Computed values

(11-20)-oriented TaW2MoN4 surface (P-6m2), 4.3 Å film; DFT-r2SCAN; DOS near EF (about ±0.2 eV): 0.490 states/eV per atom
ZrFeNi4 (F-43m), Pt substituting for Ni, 1 in 16; DFT-HSE06 (remark: doubtful: it includes the strain energy of another functional's geometry); substitution energy: -1.00 eV